DFT results

When an oxygen atom occupying a nitrogen lattice site in MgHN (Ama2, No. 40) (1/16 substitution) is calculated with r2SCAN, the lattice parameter a is 5.571 angstrom, the unit cell dimension b is 4.588 angstrom, the unit-cell edge length c is 4.554 angstrom, the avg. dopant–NN distance is 0.993 angstrom and the relative variation of the volume per atom is 1.543 %.

When a neutral lanthanum-site vacancy (6-fold site) in LaPdNi₃B (P6/mmm, No. 191) (36-atom simulation cell, with respect to the elemental phases) is calculated with r2SCAN+rVV10+SOC (remark: doubtful: it includes the strain energy of another functional's geometry), the formation energy is 3.70 eV.